At the hybrid DFT (HSE06) level, a pair made of Li on the Al site and Y on the Al site in AlN (remark: the host may rearrange around Li_Al–Y_Al(+1)) shows a transition level above valence band (+1/-1) of 1.13 eV and a transition level below conduction band (+1/-1) of 4.47 eV.

According to r2SCAN with HSE06 band edges, As on the Si site in BaSi7P10 (P1, #1) (at (0.41, 0.3, 0.74) on Wyckoff site 1a, growth optimized to form this defect) has a formation energy with Fermi level at valence band top (charge +1) of 0.23 eV and a formation energy with Fermi level at valence band top (charge 0) of 1.35 eV.

According to DFT (r2SCAN), a stannite-type SnMnCu2S4(001) slab (a half-occupied layer of Cu termination above 2 S, from the bulk band edges) has an ionization potential of 5.02 eV.

According to r2SCAN with HSE06 band edges, S on the N site in Zr3O3N2 (Cmcm, #63) (at the allowed chemical potentials that minimize its formation energy) has a formation energy with Fermi level in mid gap of 1.97 eV.

According to RPA+ on r2SCAN's orbitals, interstitial Li diffusion in wurtzite BeO (q = +1) (remark: this method missed its lab check) has a migration barrier (within the (0 0 1) plane) of 1.50 eV.

At the hybrid DFT (HSE06) level, a pair made of B on the C site and B on the Si site in 4H-SiC shows a transition level above valence band (0/-1) of 1.42 eV, a transition level below conduction band (0/-1) of 1.72 eV, a transition level above valence band (-1/-2) of 1.75 eV and a transition level below conduction band (-1/-2) of 1.39 eV.

According to hybrid DFT (HSE06), the (21-31) surface of Y6ZrO12 (R-3) (ending in 2 O (out of 3 O) over O, 2 O, Y, Y, Y2Zr, Y, Y, 2 O, O, 3 O and 3 O, from the bulk band edges) has an ionization potential of 6.55 eV.

According to hybrid DFT (HSE06), a random alloy of Ni0.667Co2.333V2O8 (Cmce) has a computed band gap of 3.26 eV.